DFT results

With HSE06//r2SCAN+rVV10, we obtain for the reaction 1/2 I2(g) → I(surface) on initially unpassivated InP(110) with iodine adsorbed to an areal density of 4.1 atoms/nm² (surface area of 1.47 nm² per cell) (remark: r2SCAN+rVV10 missed its lab check on metals; a rebuilt layer, which a real surface needn't reach) an integral reaction energy at this coverage, averaged from zero coverage of -1.19 eV and an average ΔE of reaction over the coverage range from 2.7 per nm² to the present coverage of -1.21 eV. With r2SCAN+rVV10, we obtain for the reaction B(C2H5)2* → BH(C2H5)* + C2H4(g) (β-hydride elimination; the group's β H atom goes to the B atom that bore the alkyl) at the two atoms of one dimer (Si-B(C2H5)2 and Si-H) on (001)-oriented Si with an otherwise H-saturated 2×1 surface reconstruction (in-plane supercell area of 2.36 nm²) (remark: not checked against measurements) a reaction energy ΔE with the products at infinite separation of 1.71 eV. With r2SCAN on HSE06 geometries, we obtain for Al incorporated on the Ga sublattice next to Ti incorporated on the Ga sublattice in beta-gallia (space group C2/m) (charge 0, spin 1/2, on the Ga site with 6 O at a mean 2.00 Å and the Ga site with 6 O at a mean 2.00 Å, about C1 symmetry, nucleus: O with 2 Ga at 1.82 to 1.93 Å and 1 Ti at 2.01 Å, 2.01 Å from the atom with the most spin) (remark: the sign means little, as η is near 1) an oxygen-17 quadrupole coupling constant (QCC) of -3.73 MHz. With r2SCAN-D4//rev-vdW-DF2, we obtain for solid Pd(C8H12NO4)2 (C8H12NO4 has SMILES CCC(=N)C(C(=O)OC)=C([O-])OC) (molecular crystal, space group P21/c, Z = 4 in the primitive cell) (remark: the same calculation in rev-vdW-DF2 missed its lab check on differences between like compounds) an E_sub (no ZPE or thermal corrections) of 194.1 kJ mol⁻¹, an enthalpy of sublimation at 298 K, estimated as the static sublimation energy minus 2RT of 189.2 kJ mol⁻¹ and a D4 London dispersion contribution to the sublimation energy (no vibrations) of 98.5 kJ mol⁻¹. Calculations on a Ga atom (bonded to 4 O at 1.83 to 1.90 Å) in amorphous In-Ga mixed oxide with a molar In-to-Ga ratio of 2:1 (pristine structure from quench run 3) with LAK on r2SCAN geometries (remark: such values missed their lab check; a learned potential made the glass) yield a ⁷¹Ga QCC (C_Q) of -18.0 MHz. With r2SCAN+rVV10 on rev-vdW-DF2 geometries, we obtain for an ordered monolayer of the carboxylic acid C7HF5O2 (R-COOH → RCOO* + H*, R = pentafluorophenyl, H* on a surface anion) on bare α-Al₂O₃(0001) slab (remark: not checked against measurements; a small difference, which magnifies errors) an incremental reaction energy per added molecule (2.56 → 3.41 nm⁻², negative if exothermic) of -3.2 eV. Calculations on crystalline SiGe (F-43m) containing 6.25 Be_Ge impurities per hundred Ge sites (1.5×10²¹ cm⁻³) (atomically ordered alloy, neutral dopants on a regular lattice, r2SCAN cell of the dopant-free crystal, SOC off) with HSE06 on r2SCAN geometries (remark: this method missed its lab check) yield an optical hole mass with E_F shifted rigidly in the undoped host bands to give the same hole count of 0.388 m_e and an unscreened free-carrier plasma energy from rigid emptying of the undoped host's valence bands to the same hole concentration of 3.23 eV. Calculations on F incorporated on the O sublattice next to Y incorporated on the Hf sublattice in hafnium(IV) silicate (space group I4₁/amd) (charge +1, spin 1/2, about Cs symmetry, nucleus: O with 1 Si at 1.61 Å, 1 Y at 2.20 Å and 1 Hf at 2.23 Å, 2.98 Å from the atom with the most spin, mean of 2 alike) with r2SCAN on HSE06 geometries yield a net spin within the atom's Voronoi cell of 0.037 electrons. With r2SCAN+rVV10, we obtain for the reaction O-SiH(OH)2* + H2O → O-Si(OH)3* + H2 (co-reactant's ligand exchange; following O-H* + SiH(NMe2)3 → O-SiH(NMe2)2* + HNMe2 and then O-SiH(NMe2)2* + H2O → O-SiH(NMe2)(OH)* + HNMe2 and then O-SiH(NMe2)(OH)* + H2O → O-SiH(OH)2* + HNMe2; the grafted Si is bonded to one O of the surface) on hydroxylated α-cristobalite SiO₂(101) (single silanols, 4.9 OH/nm²) (in-plane supercell area of 1.63 nm²) an energy of the slab's highest occupied state with respect to vacuum after reaction and desorption of any gaseous byproduct of -7.90 eV, a vacuum-referenced LUMO level of the slab after the step and desorption of any gaseous product of -1.44 eV and a Δμ_z per cell (z outward, surface after the step minus surface before, any gaseous product removed) of 0.08 e Å. With DD-PBE0 on HSE06 geometries, we obtain for N on O's site next to a vacancy of Y in cubic Y2O3 (space group Ia-3) (charge 0, spin 1, on the Y site with 6 O at a mean 2.28 Å, about C1 symmetry, nucleus: Y with 6 O at 2.18 to 2.63 Å, 3.42 Å from the atom with the most spin, mean of 2 alike) a net spin within the atom's Voronoi cell of 0.008 electrons. With LAK on r2SCAN geometries, we obtain for an In atom (bonded to 5 O; to 6 O without the defect; 2.49 Å from the defect) at an O vacancy (charge 0; the missing O was bonded to 3 In and 1 Zn; nearest metals In at 2.0 Å, In at 2.2 Å, In at 2.5 Å, Zn at 3.3 Å and In at 3.5 Å) in amorphous In-Zn mixed oxide with a molar In-to-Zn ratio of 5:1 (remark: such values missed their lab check, which had only other elements; a learned potential made the glass; it may ionize in a larger cell) a ¹¹⁵In nuclear quadrupole coupling constant (C_Q) of -268 MHz. With HSE06 + one-dimensional multiphonon theory, we obtain for F incorporated on the O sublattice in hexagonal lanthanum(III) oxide (O site, CN = 6 (La), d_avg = 2.73 Å, M = 1 μB (q = 0), 0 μB (q = -1), metastable at q = -1) (remark: such values missed their lab check badly, and real capture can be far faster) a direct multiphonon-emission cross section for conduction-band electron capture at 300 K, q = 0 of 2.5e-15 cm², a direct multiphonon-emission cross section for conduction-band electron capture at 150 K, q = 0 of 1.5e-15 cm², a direct multiphonon-emission cross section for conduction-band electron capture at 450 K, q = 0 of 3.3e-15 cm², an electron capture coefficient C_n at 300 K by direct multiphonon capture, initial charge state 0 of 2.8e-08 cm³/s and a thermal activation energy of σ_n near 300 K, electron capture at q = 0 of 0.02 eV. Calculations on a vacancy of P in zinc-blende GaP (space group F-43m) (net spin 0 μB at charge +3 and 1 μB at charge +2) with HISS + one-dimensional multiphonon theory with HSE06 coupling (remark: one charge is never the lowest (negative U); such values missed their lab check badly, and real capture can be far faster) yield a direct non-radiative multiphonon capture cross-section for holes at 300 K, defect initially in charge state +2 of 4.2e-20 cm². Calculations on Co (space group Fm-3m) (in tension along [111], other stresses relaxed) with DFT (r2SCAN) (remark: the same calculation in PBEsol missed its lab check; the functionals may not fail in the same way; in PBEsol an instability sets in before the peak) yield a tensile σ_ideal (first true-stress peak) of 36.3 GPa. With hybrid DFT (HSE06), we obtain for Al on C's site next to Mg on C's site in C (space group Fd-3m) (charge +1, spin 1, about C3v symmetry, nucleus: C with 3 C at 1.49 to 1.51 Å and 1 Mg at 1.99 Å, with the most spin, mean of 3 alike) an isotropic ¹³C hyperfine coupling constant of 53.6 MHz, an anisotropic ¹³C HFC A_aniso (A∥ = A_iso + 2A_aniso) of 25.5 MHz, a net spin within the atom's Voronoi cell of 0.435 electrons, a s-projected spin magnetization within the atom's PAW sphere of 0.024 electrons and a l = 1 component of the spin population in the atom's PAW sphere of 0.276 electrons. Calculations on P on Si's site with added H near the interface of HfO2/SiO2 on Si(001) (3.1 Å into the Si from interface 1, the upper (001) face of Si against SiO2) with TASK (remark: one site in one model; shallow levels aren't counted; the passivant doesn't stay bonded at the defect) yield a q for all E_F within the Si band gap of 0.00 e. With hybrid DFT (HSE06), we obtain for Ga incorporated on the Zr sublattice next to Hf incorporated on the Zr sublattice in m-zirconium oxide (charge 0, spin 1/2, about C1 symmetry, nucleus: Ga with 6 O at 1.91 to 2.17 Å, part of the defect, 2.17 Å from the atom with the most spin) (remark: a lower, rearranged state exists; the isotropic part lacks core polarization) an A_iso(⁶⁹Ga) of -40.0 MHz and a ⁶⁹Ga anisotropic hyperfine parameter b (A∥ = a + 2b) of -0.72 MHz. Calculations on a C atom (in C2H7OSn; bonded to 3 H and Sn; one of 2 alike) of the adsorbed product of the step O-SnMe3* + H2O → O-SnMe2(OH)* + CH4 (earlier: SnMe4 binds at O-H and loses Me as CH4) on (0001) face of wurtzite-structure ZnO after hydroxylation, carrying 5.6 OH bridges per nm² (adsorbed at an areal density of 0.92/nm²) with r2SCAN on r2SCAN+rVV10 geometries (remark: the slab has an unscreened polarization field; the product may have lower forms) yield a ground-state Bader charge of C of -0.47 e, a Bader charge of C with the core hole (hole charge included) of -1.25 e, a number of electrons gained by the adsorbate on core-hole formation from Bader analysis, which overestimates the charge transfer of 0.20 and a difference between the highest and lowest initial-state C 1s shifts of like atoms of 0.32 eV. With LAK ΔSCF on r2SCAN geometries, we obtain for a Zn atom (with a share of the trapped electrons; neighbours O at 1.96, 2.06 and 2.20 Å; nearest metal Zn at 2.42 Å; 2.44 Å from the defect) at interstitial H (charge -1; as a hydroxyl; nearest metals Zn at 2.3 Å, Zn at 2.3 Å, Zn at 2.4 Å, Zn at 2.6 Å and Zn at 2.9 Å) in amorphous Ga-Zn mixed oxide with a molar Ga-to-Zn ratio of 1:5 (remark: not checked against measurements; a learned potential made the glass; it may ionize in a larger cell; metals trap two of the electrons, and in HSE06 such forms are almost never as stable as charge +1; includes a lasting rearrangement of the glass; without the cell's charged background, about 0.2 eV higher per unit of positive charge) a Zn 2p core-level shift (CLS) from the mean Zn binding energy in the pristine film of -0.66 eV. With DFT (r2SCAN), we obtain for an O atom (bonded to 1 In and 3 Zn; 1.75 Å from the defect) at an O vacancy (charge +2; the missing O was bonded to 2 In and 2 Zn; nearest metals Zn at 1.8 Å, In at 2.6 Å, Zn at 2.6 Å, In at 2.7 Å and In at 3.4 Å) in amorphous In-Ga-Zn oxide (In:Ga:Zn = 2:1:3) (remark: such values missed their lab check; a learned potential made the glass; includes a lasting rearrangement of the glass; the sign means little, as η is near 1) an electric quadrupole coupling constant C_Q of the O-17 nucleus of -2.76 MHz and a quadrupolar asymmetry parameter η_Q of 0.93. With r2SCAN+rVV10, we obtain for the reaction N-H* + BEt3 → N-BEt2* + C2H6 (first ligand exchange) on β-phase Si₃N₄(0001) at coverages of 6.0 NH₂ nm⁻² and 6.0 NH nm⁻² (in-plane supercell area of 1.50 nm²) (remark: this method missed its lab check on barriers) a forward barrier from the adsorbed state of 1.56 eV, a transition state energy E_TS referenced to the non-interacting reactants of 0.60 eV, a backward activation energy from the adsorbed product complex of 2.30 eV and an effective barrier with desorption included (largest climb from any state to a later one along the reaction path) of 1.56 eV. Calculations on the reaction In(CH3)2* + H* → InCH3* + CH4(g) (elimination from an adsorbed fragment; the group's CH3 leaves with the other site's H) at two bonded surface atoms (Al-H and N-In(CH3)2) on otherwise pristine AlN(101̄0) surface (in-plane supercell area of 1.23 nm²) with rev-vdW-DF2//r2SCAN+rVV10 (remark: not checked against measurements; a higher saddle may lie on the way; other bonds change too; the forward barrier counts from a state in which a bond has already changed; the saddle covers only a later part of the step; the saddle covers only part of the step; the surface rearranged as it relaxed) yield a backward activation energy from the adsorbed product complex of 1.81 eV. With ωB97M-V/SMD//B3LYP-D4 with no outer waters, we obtain for the solution-phase equilibrium C₂H₃O₂⁻ + [Au(C₂H₄O₂)(OH)(H₂O)₂]²⁺ ⇌ [Au(C₂H₃O₂)₂(H₂O)₂]⁺ + H₂O (solvent: water) (ligand, in any protonation state: acetate) (remark: this method missed its lab check; the method's mean absolute error on like measurements is 9.3 log units) a log K for binding at 25 °C of 18.7 and a standard Gibbs energy of reaction (Δ_rG°) at 25 °C of -106.8 kJ mol⁻¹. Calculations on Ca incorporated on the Hf sublattice next to N incorporated on the O sublattice in m-hafnium dioxide (energetically preferred configuration in each charge state) with DFT (r2SCAN) (remark: the supercell may bias an open shell's anisotropy; not checked against measurements) yield a lowest principal elastic dipole moment at charge +2 and E_F = E_v (positive sign: defect expands the lattice) of 7.9 eV, a second-largest principal value of the elastic dipole tensor P_ij at q = +2 with the Fermi level at the valence band edge (positive sign for expansion) of 17.6 eV and a highest principal component of the elastic dipole tensor, P_max (charge state +2, Fermi level at the valence band maximum, positive for expansion of the host) of 18.1 eV.